First-principles data

DFT-r2SCAN run on tetragonal Li4ZnBeO4 (lithium zinc beryllium oxide) [I-42m, #121] finished: ΔEf = -1.93 eV per atom
r2SCAN+rVV10 run on NiTi2Te4 [C2/m] finished: ΔEf = -0.66 eV per atom
r2SCAN+rVV10 run on trigonal BaMg2Bi2 intermetallic [P-3m1, #164] finished: ΔEf = -0.79 eV per atom
DFT-r2SCAN run on lambda-LaBO3 finished: ΔEf = -3.34 eV per atom
optB86b-vdW run on rhombohedral Dy2GeI2 [R-3m, #166] finished: ΔEf = -1.26 eV per atom
DFT-r2SCAN run on tetragonal Mo4ZnB4 (molybdenum zinc boride) [P-4m2, #115] finished: ΔEf = -0.44 eV per atom
r2SCAN+rVV10 run on rosiaite-type SrSb2O6 finished: ΔEf = -2.14 eV per atom
r2SCAN+rVV10 run on tetragonal Ti2Na2As2H [I4/mmm, #139] finished: ΔEf = -0.78 eV per atom
DFT-r2SCAN run on hexagonal Zr2Be2I (zirconium beryllium iodide) [P-6m2, #187] finished: ΔEf = -0.40 eV per atom
DFT-PBE run on rhombohedral ScNbN2 (scandium niobium nitride) [R-3m, #166] finished: ΔEf = -1.52 eV per atom
r2SCAN+rVV10 run on monoclinic Sn3O4 (tin oxide) [P2_1/c, #14] finished: ΔEf = -1.65 eV per atom
DFT-r2SCAN run on monoclinic Nb2NiSi2 (niobium nickel silicide) [Cm, #8] finished: ΔEf = -0.69 eV per atom